polar orthorhombic (Pca21) HfO2 with Sn on 6.25% of the cation sites, (111) film at -2% biaxial strain, one quasi-random Hf30Sn2O64 cell, uniform polarization reversal through the tetragonal structure
functional: HSE06 on r2SCAN+rVV10 geometries
remark: not checked against measurements
energy barrier for polarization reversal: 46.5 meV per formula unit

initially bare ZrN(100), after adsorbing 7.2 S per nm², 0.84 nm² cell
functional: rev-vdW-DF2//r2SCAN+rVV10
remark: a rebuilt layer, which a real surface needn't reach; the slab may be too thin
Φ: 5.45 eV
ΔΦ relative to the unmodified surface: 2.73 eV

surface step CCHCHCHCCHCHC* + O* → CCHCHCCCHCHC* + OH* on the (111) face of platinum
functional: harmonic transition-state theory on RPBE//rev-vdW-DF2
200 °C forward rate constant per site at unit coverages, log10(k/s⁻¹): 5.7
300 °C forward rate constant per site at unit coverages, log10(k/s⁻¹): 7.0
400 °C forward rate constant per site at unit coverages, log10(k/s⁻¹): 7.9
log10 of the backward rate constant in site⁻¹ s⁻¹ at 300 °C and unit coverages: 3.3

gallium zinc oxide (amorphous, 1 Ga per 5 Zn), O atom (neighbours Zn at 1.92 Å (which has 4 O), Zn at 1.92 Å (3 O), Zn at 1.99 Å (4 O), Zn at 2.08 Å (4 O)), quenched, defect-free, sample ID 5, 1 eV broadening applied, energy calibrant: measured ZnO peak
functional: LAK with a full core hole on r2SCAN geometries
remark: such values missed their lab check; a learned potential made the glass
leading-edge position of the O K-edge XAS at σ_abs = 0.25 Mb: 532.00 eV
centre of gravity of the oxygen K-edge X-ray absorption spectrum over 528–548 eV: 538.50 eV
oxygen K-edge absorption peak energy (1st of 2 peaks): 537.3 eV
photon energy of O K-edge absorption peak 2 of 2: 542.5 eV

gaseous CoClBr, name: bromochlorocobalt
functional: G0W0@ωB97X-D3(BJ)//ωB97X-D3(BJ)
remark: not checked against measurements
binding energy of occupied level 13, counted from the highest, with levels of like energy grouped: 24.1 eV
binding energy of occupied level 14, counted from the highest, with levels of like energy grouped: 24.9 eV

V_Si near the Si3N4/Si(111) interface, 1.7 Å into the Si from interface 1, at a site bonded to 4 Si
functional: TASK
remark: one site in one model; a metastable level in HSE06; the same calculation in HSE06 missed its lab check
-1/-2 CTL with respect to the VBM of Si: 0.99 eV

uncovered (111) face of aluminum, C atom (in CH3; bonded to 3 H, and to Al of the surface) of the adsorbed product of the step Pt(MeCp)Me3 → Pt(MeCp)Me2* + Me*, adsorbed at an areal density of 0.91/nm²
functional: r2SCAN ΔSCF on r2SCAN+rVV10 geometries
remark: not checked against measurements; the product may have lower forms
core-level C 1s binding-energy shift (relative to C bonded to 3 H and C in gaseous Pt(MeCp)Me3, after adding the adsorbate-free surface's work function): -3.67 eV
initial-state part of the C 1s shift (relative to C bonded to 3 H and C in gaseous Pt(MeCp)Me3, after adding the adsorbate-free surface's work function): -0.95 eV
final-state (screening) part of the C 1s shift (relative to C bonded to 3 H and C in gaseous Pt(MeCp)Me3, after adding the adsorbate-free surface's work function): -2.72 eV

low-density non-crystalline InGaZnO4 (mass density 5.53 g/cm³), Ga atom (neighbours O at 1.85, 1.87, 1.91, 1.97 and 2.10 Å; nearest metal Zn at 2.71 Å; 2.73 Å from the defect) at interstitial H (charge +1; as a hydroxyl; nearest metals Zn at 2.4 Å, Ga at 2.7 Å, Zn at 2.8 Å, Ga at 2.8 Å and Zn at 2.9 Å)
functional: LAK ΔSCF on r2SCAN geometries
remark: not checked against measurements; a learned potential made the glass; without the cell's charged background, about 0.2 eV higher per unit of positive charge
Ga 2p core-level shift (CLS) from the mean Ga binding energy in the pristine film: 0.17 eV

clean (-111) face of ZrO2 in the monoclinic phase, surface O atom (bonded to 3 Zr, and to Cl of the adsorbate; 0.5 Å below the adsorbate-free surface's top heavy atom) beside intact adsorbed ClF3, adsorbed at an areal density of 0.75/nm²
functional: PBEsol ΔSCF on r2SCAN+rVV10 geometries
remark: its lab check passed, but had no case like this; at best metastable, as a reacted form is lower
EB(O 1s) (adsorbate-free surface E_vac = 0, calibrated to one experimental line): 536.13 eV
ΔEB(O 1s) relative to the substrate line: 0.79 eV

amorphous Ta2O5 surface bearing 4.7 OH groups per nm², reaction O-H* + O-AlEt2* → (O)2AlEt* + C2H6 (later ligand exchange; following O-H* + AlEt3 → O-AlEt2* + C2H6; the grafted Al is bonded to one O and one OH of the surface), 1.27 nm² surface cell
functional: rev-vdW-DF2//r2SCAN+rVV10
remark: not checked against measurements; one patch of a glass that a learned potential made
overall reaction energy, products separated: -0.38 eV
reaction energy to the separated products at the best site found: -0.84 eV
ΔE(ads. products), pre-desorption reaction energy: -0.67 eV
desorption energy of the gaseous product: 0.29 eV

crystalline InGaZnO4 (R3m) containing 4.9×10²⁰ cm⁻³ of substitutional Zr on 4% of the Zn positions, crystal with separate Ga and Zn layers, neutral dopants in a periodic supercell, undoped r2SCAN lattice parameters, without SOC
functional: TASK on r2SCAN geometries
remark: not checked against measurements
doping-induced valence band edge shift (aligned at the host cores): -0.038 eV
spectral weight retained by the valence band edge: 84 %
Zr contribution to the valence band maximum: 0.1 %
ΔEC on doping (host-core aligned): -0.061 eV
CBM spectral weight: 99 %
proportion of the CBM wavefunction residing on Zr: 0.2 %

gallium zinc oxide (amorphous, 2 Ga per 1 Zn), Zn atom (bonded to 4 O; 3.88 Å from the defect) at an O vacancy with one H 2.5 Å away (charge -1; as H on metal; the missing O was bonded to 2 Ga and 2 Zn; the metals nearest to the vacant site are Zn at 1.6 Å, Ga at 2.1 Å, Ga at 2.2 Å, Zn at 2.4 Å and Ga at 3.6 Å)
functional: LAK on r2SCAN geometries
remark: such values missed their lab check; a learned potential made the glass; metals trap two of the electrons
⁶⁷Zn NQCC (C_Q): -21.0 MHz

I-modified H-Si(111) (originally one H on each top Si, 0.9 I/nm² in place of H), recoil ejection of SiI from the surface, whole SiI group kicked along the outward surface normal, 3 Si–Si bonds to the surface, group's Si atom 2.49 Å below the topmost atom, 1.15 nm² cell, 0 K
functional: r2SCAN+rVV10 on r2SCAN geometries
remark: the same calculation in r2SCAN missed its lab check on differences between elements' cohesive energies
energy required to fully detach neutral SiI without re-optimisation of either fragment: 6.62 eV

single Fe adatom at an A step (with a square microfacet) of Hf(0001)
functional: DFT (PBEsol)
remark: the same calculation in r2SCAN+rVV10 missed its lab check on barriers; functionals disagree on its spin
step-edge crossing barrier for a downward hop, referenced to the adatom at the upper edge: 0.397 eV
Ehrlich-Schwoebel (ES) barrier, hopping mechanism, as descent saddle minus terrace saddle: -0.153 eV
activation energy for step descent via the exchange mechanism, starting at the upper edge: 0.397 eV
Ehrlich–Schwoebel barrier for exchange (step-descent saddle energy minus terrace saddle energy): -0.153 eV

zirconium-doped Zn2SnO4 (P4122) with Zr substituting on 3.12% of Zn sites (7.7×10²⁰ cm⁻³), neutral dopant in a periodic supercell, site coordinated by 6 O, undoped r2SCAN lattice parameters, site symmetry 2, without SOC
functional: LAK on r2SCAN geometries
remark: not checked against measurements
calculated EC − EV of the undoped host: 2.267 eV

Si–Si bond-breaking reaction in H2O solution between the OH⁻ anion and a corner Si(OH)-Si unit of the H-saturated Si10 cage representing a silicon (111) facet, associative attack at 1 molar etchant, with 3 more water molecules included explicitly
functional: ωB97M-V/SMD//B3LYP-D4
remark: this method missed its lab check
gas-phase electronic contribution to ΔG‡ at 25 °C: 30.1 kJ mol⁻¹
solvation part of ΔG_act (continuum model, T = 25 °C): 19.5 kJ mol⁻¹
ΔZPE term of the free-energy barrier ΔG‡ at 25 °C: -0.2 kJ mol⁻¹
thermal contribution to the activation enthalpy (excluding zero-point energy) at 25 °C: -5.0 kJ mol⁻¹
entropic component of the activation free energy (−TΔS, 25 °C): 13.3 kJ mol⁻¹

MgO [Fm-3m], Hf on Mg's site, charge +1, spin 1/2, about D4h symmetry, nucleus: Hf with 6 O at 2.08 to 2.17 Å, part of the defect and with the most spin
functional: DD-PBE0 on HSE06 geometries
remark: hardly checked against measurements for such a metal; the orbital term is left out, and may be large; the isotropic part lacks core polarization
isotropic component of the ¹⁷⁷Hf hyperfine tensor: -117 MHz
¹⁷⁷Hf anisotropic hyperfine parameter b (A∥ = a + 2b): -18.3 MHz

interfacial Sc in the Mo(110)/N-TiN(111) coincidence interface (N-terminated TiN), 1 solute per 0.98 nm², 14:13 surface unit cell match, twist angle 0.8°, TiN strain 0.2% and -2.7%
functional: r2SCAN meta-GGA
remark: this method missed its lab check; an idealized interface, with no sites tried inside the TiN; the fracture surfaces are metastable
change in Griffith work of interfacial separation per solute atom (Rice-Wang, negative if embrittling), solute on the TiN fracture surface: -2.96 eV
ΔW_sep (solute on the TiN fracture surface): -0.48 J m⁻²

GeS2 in non-crystalline form, reaction Ge-S + HBr → Ge-Br + H-S of one molecule with one Ge-S bond, attack at the Ge of one GeS4 unit, 2.27 Å bond taken as typical, leaving S shared by 2 Ge with a bridging angle of 82°
functional: transition-state theory on r2SCAN+rVV10
remark: not checked against measurements; a learned potential made the glass; rough, as the saddle's unstable mode wasn't resolved; no tunnelling or back reaction
log10(A/s⁻¹) at 25 °C (ZPE term included in A): 11.9
lg k at 400 °C (rate constant k in s⁻¹, reactant molecule already beside the bond): 4.2
log10(r/s⁻¹) for the per-bond rate r at 400 °C and an equilibrium gas pressure of 1 bar: -0.8
log10(A/s⁻¹) at 400 °C (ZPE term included in A): 12.3
lg k at 900 °C (rate constant k in s⁻¹, reactant molecule already beside the bond): 7.7
log10(r/s⁻¹) for the per-bond rate r at 900 °C and an equilibrium gas pressure of 1 bar: 1.9

C absorbed interstitially just under the (100) surface of Mo, areal carbon concentration 1.3 nm⁻², lowest-energy configuration with the atom 2.15–4.3 Å below the surface
functional: r2SCAN+rVV10 on rescaled rev-vdW-DF2 geometries
remark: the same calculation in rev-vdW-DF2 missed its lab check on pure metals
E_abs(C) relative to gas-phase CH4 minus 2 H2 (negative = energetically favorable): 2.31 eV
energy with respect to surface-adsorbed C: 2.40 eV

N substituting for O, with H added, near the a-Al2O3/a-InGa3Zn2O8 interface, depth in a-InGa3Zn2O8 = 0.2 Å, relative to interface 1
functional: HISS
remark: one site in one model; includes a wider rearrangement of the stack; an unsure charge correction; the passivant doesn't stay bonded at the defect; not checked against measurements
dissociation energy for release of a free H atom, defect charge q = +4 in both initial and final states: 4.12 eV

oxidative addition Rh(CH2CHCH2)(CO)2(g) + H2S(g) → RhH(CH2CHCH2)(SH)(CO)2(g)
functional: PW6B95-D3(BJ)//ωB97X-D3(BJ)
remark: the same calculation in ωB97M-V missed its lab check on activation energies
enthalpy of activation at 298 K (singlet pathway, from separated reactants): 68.0 kJ mol⁻¹

fluorinated monoclinic HfO2(001) with 7.6 bridging F/nm², after adsorption of 3.8 HF/nm², removal of one surface atom as H2O(g), 1.05 nm² surface cell
functional: HSE06//r2SCAN+rVV10
remark: not checked against measurements; an upper bound; the starting surface has a lower form
ΔE_removal at the most favorable site found, with any ligands drawn from the surface: 1.69 eV

β-Si3N4(0001) with 6.0 NH2 and 6.0 NH per nm², band of the Si-N stretch of NH2 bonded to Hf and Si (3 modes per cell) at the reacting site after the step N-H* + HfI4 → N-HfI3* + HI, 1.5 nm² cell
functional: DFT (PBEsol)
remark: such values missed their lab check in r2SCAN+rVV10; the product may have lower forms
intensity-weighted band centre (harmonic): 799 cm⁻¹